Computed values

Calculations on P2N7H12Cl (space group P-1, No. 2) with r2SCAN+rVV10 yield a hole mass mh at 16 degrees from [110] of 2.1 mₑ, a hole mass mh at 21 degrees from [1−10] of 7.8 mₑ and a hole mass mh at 5 degrees from [011] of 11 mₑ.
With DFT-r2SCAN, we obtain for La6AgSi2 (space group Immm, No. 71) a n(La 5d) per atom summed over filled states of 2.2, a lanthanum 5d band centre (filled states only, Fermi level at zero) of -1.32 eV, a n(La 4f) per atom summed over filled states of 0.1, a lanthanum 4f band centre (filled states only, Fermi level at zero) of -1.10 eV, a n(Ag 4d) per atom summed over filled states of 9.7 and a silver 4d band centre (filled states only, Fermi level at zero) of -4.86 eV.